First-principles data

amorphous InGaZnO4, In atom (with a share of the trapped electrons; neighbours O at 2.14, 2.17, 2.19, 2.21 and 2.24 Å; nearest metal Ga at 2.74 Å; 4.63 Å from the defect) at interstitial H (charge -1; as a hydroxyl; nearest metals Ga at 2.5 Å, Ga at 2.7 Å, In at 2.8 Å, Ga at 3.2 Å and Zn at 3.2 Å) by r2SCAN ΔSCF (remark: not checked against measurements; a learned potential made the glass; it may ionize in a larger cell; metals trap two of the electrons, and in HSE06 such forms are almost never as stable as charge +1; includes a lasting rearrangement of the glass; without the cell's charged background, about 0.2 eV higher per unit of positive charge) => core-level In 3d binding-energy shift (relative to its element's mean in the defect-free film) -0.54 eV
In2O3 (amorphous), In atom (neighbours O at 2.03, 2.05, 2.15, 2.20 and 2.22 Å; nearest metal In at 3.12 Å; 2.31 Å from the defect) at an O vacancy (charge +2; the missing O was bonded to 4 In; nearest metals In at 1.9 Å, In at 2.3 Å, In at 2.6 Å, In at 2.8 Å and In at 3.0 Å) by r2SCAN ΔSCF (remark: not checked against measurements; a learned potential made the glass; without the cell's charged background, about 0.2 eV higher per unit of positive charge) => core-level In 3d binding-energy shift (relative to its element's mean in the defect-free film) 0.47 eV